Computed values

the gas-phase dissociative ionization e⁻ + GaF3(SMe2) → GaF3 + Me2S⁺ + 2 e⁻ / r2SCAN-D4//ωB97X-D3(BJ) (remark: not checked against measurements) / thermochemical threshold energy at 0 K 9.81 eV
charge-compensated Mg-doped HfO2, space group Pbcn (No. 60), 3.12% cation-site doping, 1.56% of O sites vacant, polar-phase (111) in-plane lattice, ε∥ = +3%, this phase in its lowest-energy epitaxial orientation, single quasirandom Hf31MgO63 supercell / r2SCAN+rVV10 (remark: not checked against measurements) / shortest edge of the pseudocubic cell 5.009 Å / middle edge of the pseudocubic cell 5.196 Å / longest edge of the pseudocubic cell 5.551 Å
the gas-phase dissociation HfCl4(py)⁺ → HfCl3(py)⁺ + Cl, py: pyridine / ωB97M-V//ωB97X-D3(BJ) (remark: not checked against measurements) / dissociation energy at 0 K 0.84 eV
NH2/NH-terminated amorphous Si3N4 (4.3 NH2/nm², 4.3 NH/nm²), reaction [C2H3O2]* + Mo(C6H6)2 → [C2H3O2]Mo(C6H6)* + C6H6 at a full inhibitor layer of acetic acid (bound by AcOH + NH2* → C2H3O2* + NH3; 4.3 per nm²), less one molecule per cell,, in-plane cell area 1.16 nm² / r2SCAN+rVV10 (remark: not checked against measurements; a structure isn't fully relaxed; from a constrained structure, not a true saddle; its edge-sharing tetrahedra may be unusually reactive; one patch of a glass that a learned potential made; the slab has a lower form; the true top may be higher) / transition-state energy (relative to the separated reactants) -0.12 eV